{"formula": "bilayer Ta2CS2", "xc": "r²SCAN+rVV10", "normal traction–separation stiffness [GPa/nm]": 79.7, "shear stiffness per unit area [GPa/nm]": 20.3, "interlayer gap between outermost atomic planes [angstrom]": 3.06}
{"formula": "Al₂Te₅ bilayer", "xc": "r²SCAN+rVV10", "normal traction–separation stiffness [GPa/nm]": 35.1, "shear stiffness per unit area [GPa/nm]": 14.5, "interlayer gap between outermost atomic planes [angstrom]": 2.72}
{"formula": "ScOBr bilayer", "xc": "r²SCAN+rVV10", "remark": "this method failed a lab check: normal stiffness", "normal traction–separation stiffness [GPa/nm]": 38.7}
{"formula": "TiSeS bilayer", "xc": "r²SCAN+rVV10", "normal traction–separation stiffness [GPa/nm]": 67.0, "shear stiffness per unit area [GPa/nm]": 21.0, "interlayer gap between outermost atomic planes [angstrom]": 3.03}